First-principles data

Within r2SCAN+rVV10, bis(cyclopentadienyl)nickel adsorbed on a full inhibitor layer of (dimethylamino)trimethylsilane (bound by SiMe3(NMe2) + H* → SiC3H9* + C2H7N; 0.7 per nm²) on methylated amorphous SiO₂ with 2.8 Si-CH₃/nm² and 1.4 OH/nm² (model of SiOCH) (simulation cell cross-section 1.45 nm²) (remark: not checked against measurements; one patch of a glass that a learned potential made; the slab may have a lower form) is found to have a non-dissociative adsorption energy (negative if bound) of -0.58 eV. Within r2SCAN+rVV10, MoO2Cl2 adsorbed on a full inhibitor layer of (dimethylamino)trimethylsilane (bound by SiMe3(NMe2) → SiC3H9* + C2H6N*; 1.2 per nm²) on W(110), with half a layer of O in threefold hollows (2×1) (1.70 nm² cell) (remark: not checked against measurements) is found to have a non-dissociative adsorption energy (negative if bound) of -2.30 eV. WCl5 adsorbed on a full inhibitor layer of bis(dimethylamino)dimethylsilane (bound by SiMe2(NMe2)2 → SiC4H12N* + C2H6N*; 1.1 per nm²) on clean TiN(100) surface (simulation cell cross-section 1.78 nm²) was studied in optB88-vdW//r2SCAN+rVV10 (remark: not checked against measurements), where its non-dissociative adsorption energy (negative if bound) equals -2.94 eV. Within ωB97M-V//r2SCAN+rVV10, tetrakis(dimethylamido)hafnium adsorbed on a full inhibitor layer of (dimethylamino)trimethylsilane (bound by SiMe3(NMe2) + H* → SiC3H9* + C2H7N; 3.4 per nm²) on (2×1)-reconstructed Si(100) with each dimer capped by one OH and one H (OH groups all on the same side of the row) (simulation cell cross-section 1.18 nm²) (remark: not checked against measurements) is found to have a non-dissociative adsorption energy (negative if bound) of -0.67 eV. H2 adsorbed on a full inhibitor layer of butyltrihydroxysilane (bound by Si(nBu)(OH)3 + OH* → SiC4H11O3* + H2O; 3.6 per nm²) on amorphous Al2O3 with 7.2 OH per nm² (1.11 nm² cell) was studied in HSE06-D3(BJ)//r2SCAN+rVV10 (remark: r2SCAN+rVV10 missed its lab check on layers' densities and losses; one patch of a glass that a learned potential made; the slab has a lower form), where its non-dissociative adsorption energy (negative if bound) equals -0.02 eV. Within optB88-vdW//r2SCAN+rVV10, MoF6 adsorbed on germanium (100) surface, 2×1 dimer reconstruction, with one hydrogen atom on each dimer atom (simulation cell cross-section 1.28 nm²) (remark: not checked against measurements; an electron probably moves on adsorption) is found to have a non-dissociative adsorption energy (negative if bound) of -0.83 eV. Trimethylgallium adsorbed on a full inhibitor layer of butanethiol (bound by BuSH + OH* → C4H9S* + H2O; 3.3 per nm²) on amorphous HfO₂ surface with an OH density of 6.7 nm⁻² (simulation cell cross-section 1.19 nm²) was studied in ωB97M-V//r2SCAN+rVV10 (remark: not checked against measurements; one patch of a glass that a learned potential made), where its non-dissociative adsorption energy (negative if bound) equals -0.97 eV. H2O adsorbed on a full inhibitor layer of 2,2,6,6-tetramethyl-3,5-heptanedione (enol) (bound by Hthd → C11H19O2* + ½ H2; 1.9 per nm²) on bare Ru(0001) (1.57 nm² cell) was studied in r2SCAN+rVV10 (remark: this method missed its lab check on layers' densities and losses; the reference surface relaxed to a lower form), where its non-dissociative adsorption energy (negative if bound) equals -1.38 eV. Within r2SCAN+rVV10, dimethylbis(methylcyclopentadienyl)hafnium adsorbed on a full inhibitor layer of butanethiol (bound by BuSH → C4H9S* + ½ H2; 6.1 per nm²) on bare Cu(111) surface (simulation cell cross-section 1.48 nm²) (remark: not checked against measurements) is found to have a non-dissociative adsorption energy (negative if bound) of -0.46 eV. Within optB88-vdW//r2SCAN+rVV10, MoO2Cl2 adsorbed on a full inhibitor layer of aniline (bound by aniline → C6H6N* + H*; 2.7 per nm²) on clean (010) surface of orthorhombic NiSi (Pnma, b < a and b < c) (simulation cell cross-section 1.13 nm²) (remark: not checked against measurements; the slab has a lower form) is found to have a non-dissociative adsorption energy (negative if bound) of -2.71 eV. MoCl5 adsorbed on a full inhibitor layer of butylphosphonic acid (bound by BuPO3H2 → PC4H10O3* + ½ H2; 5.2 per nm²) on bare cubic-phase TaN(100) with a distortion (simulation cell cross-section 1.54 nm²) was studied in r2SCAN+rVV10 (remark: not checked against measurements; its electronic state is in doubt; the adsorbed precursor is ionized, so this holds only at about one per cell; the ideal slab's distortion is peculiar to this cell), where its non-dissociative adsorption energy (negative if bound) equals -2.20 eV. Tricarbonyl(trimethylenemethane)ruthenium adsorbed on a full inhibitor layer of pivalic acid (bound by tBuCOOH + NH2* → C5H9O2* + NH3; 3.4 per nm²) on a-Si₃N₄ with 4.3 NH₂/nm² and 4.3 NH/nm² (simulation cell cross-section 1.16 nm²) was studied in rev-vdW-DF2//r2SCAN+rVV10 (remark: not checked against measurements; one patch of a glass that a learned potential made; the slab has a lower form), where its non-dissociative adsorption energy (negative if bound) equals -0.38 eV. H2 adsorbed on a-Ta₂O₅ (4.7 OH/nm²) bearing O-Ru(EtCp)* formed by O-H* + Ru(EtCp)(dmpd) → O-Ru(EtCp)* + Hdmpd (simulation cell cross-section 1.27 nm²) was studied in rev-vdW-DF2//r2SCAN+rVV10 (remark: not checked against measurements; a bond of the adsorbed molecule is much longer than in the gas; one patch of a glass that a learned potential made; the precursor's own reaction is doubtful; the slab has a lower form), where its non-dissociative adsorption energy (negative if bound) equals -0.37 eV. MoCl5 adsorbed on a full inhibitor layer of iodoethane (bound by EtI → C2H5* + I*; 2.6 per nm²) on bare Mo(110) surface (simulation cell cross-section 1.54 nm²) was studied in optB88-vdW//r2SCAN+rVV10 (remark: not checked against measurements; the inhibitors move aside, over an unknown barrier), where its non-dissociative adsorption energy (negative if bound) equals -3.98 eV. MoO2Cl2 adsorbed on a full inhibitor layer of acetylacetone (enol) (bound by Hacac + OH* → C5H7O2* + H2O; 2.8 per nm²) on wurtzite CoO(0001) with 5.7 bridging OH per nm² (a model of cobalt's native oxide) (1.40 nm² cell) was studied in rev-vdW-DF2//r2SCAN+rVV10 (remark: not checked against measurements; includes a rearrangement of the surface; this method nearly closes the oxide's gap), where its non-dissociative adsorption energy (negative if bound) equals -2.30 eV. Tetrakis(tert-butoxo)hafnium adsorbed on H-terminated 4H-SiC(0001) (one H per surface Si atom) (simulation cell cross-section 1.56 nm²) was studied in ωB97M-V//r2SCAN+rVV10 (remark: not checked against measurements; on the hexagonally stacked one of this polytype's two terraces), where its non-dissociative adsorption energy (negative if bound) equals -0.88 eV. Bis(cyclopentadienyl)cobalt adsorbed on a full inhibitor layer of butanethiol (bound by BuSH → C4H9S* + ½ H2; 6.1 per nm²) on bare Co(0001) surface (simulation cell cross-section 1.47 nm²) was studied in r2SCAN+rVV10 (remark: not checked against measurements), where its non-dissociative adsorption energy (negative if bound) equals -0.35 eV. Within rev-vdW-DF2//r2SCAN+rVV10, H2O adsorbed on a full inhibitor layer of butylphosphonic acid (bound by BuPO3H2 → PC4H10O3* + H*; 3.8 per nm²) on pristine C54-TiSi₂(001) (simulation cell cross-section 1.57 nm²) (remark: r2SCAN+rVV10 missed its lab check on layers' densities and losses; includes a rearrangement of the surface; the slab has a lower form) is found to have a non-dissociative adsorption energy (negative if bound) of -0.71 eV.